Computed values

Task: estimate the r2SCAN meta-GGA result for Cd2SeTe(001) covered by V5Si3.
Answer: specific interface energy γi 1.44 J m⁻²

Q: What does r2SCAN meta-GGA give for the 193Ir nuclear gamma resonance (NGR) spectrum of Co3Ni2Ir2 (#12)?
A: The quadrupole splitting (QS) at the Ir site is -1.16 mm/s, the electric field gradient Vzz at Ir is -6.74 ×10²¹ V/m² and the EFG asymmetry (Ir) is 0.87.